With PBE, we obtain for cubic cesium hexaiodozirconate a volume per atom of 48.9 Å³/atom.